Simulation summary

Q: What does HSE06 give for AsBaHHg (P4/nmm) (remark: doubtful: it relaxed to a cell whose proportions differ from the given one's by over 8%)?
A: The formation energy from the elements is -0.58 eV/atom.

Task: estimate the r2SCAN result for GeNi₃Zr₈ (P422).
Answer: formation energy from the elements -0.40 eV/atom

Q: What does PET-OMat-S (machine-learned potential) give for MoNb₂P₄Ta (Pmm2)?
A: The formation energy from the elements is -0.88 eV/atom.

Task: estimate the PET-OMat-S (machine-learned potential) result for Hg₄Mg₂Se₅Te (Cm).
Answer: formation energy from the elements -0.50 eV/atom

Q: What does r2SCAN give for Te3SeO8 (C2)?
A: The formation energy from the elements is -0.95 eV/atom.

Q: What does TM give for AgGaZr₆ (Pm-3)?
A: The formation energy from the elements is -0.19 eV/atom.

Q: What does vdW-DF2 give for As5P3 (P1)?
A: The formation energy from the elements is 0.05 eV/atom.

Q: What does r2SCAN give for Mo₂NZr (P4/nmm)?
A: The formation energy from the elements is -0.94 eV/atom.

Task: estimate the r2SCAN result for CuKS (P6₃/mmc).
Answer: formation energy from the elements -0.85 eV/atom

Q: What does PBEsol give for AsBi₂Ca₄Cu₂Sb (Cm)?
A: The formation energy from the elements is -0.66 eV/atom.

Q: What does HSE06 give for Zr5Pt3 (P-4m2)?
A: The formation energy from the elements is -0.84 eV/atom.

Q: What does MS-PBEl give for AgCd₃Ir₂ (P4/mmm)?
A: The formation energy from the elements is 0.27 eV/atom.

Task: estimate the SevenNet-0+D3(BJ) (machine-learned potential) result for Pb2OFBr (Cmme).
Answer: formation energy from the elements -1.62 eV/atom

Q: What does optB88-vdW give for AgS₄Sr₂Y (P2/m)?
A: The formation energy from the elements is -1.92 eV/atom.

Task: estimate the vdW-DF3-opt1 result for CdMg₂SSe₃Zn (Cm).
Answer: formation energy from the elements -1.00 eV/atom

Q: What does LDA give for Ag₂Cl₄Zn (I-4)?
A: The formation energy from the elements is -0.86 eV/atom.